Calculated properties

formula, space group, method, remark, enthalpy of mixing ΔH_mix from the P-3m1 end members LiRhS2 and CuRhS2 [meV/atom]
LiCu2Rh3S6, R-3, SCAN, doubtful: it includes the strain energy of another functional's geometry, 2.227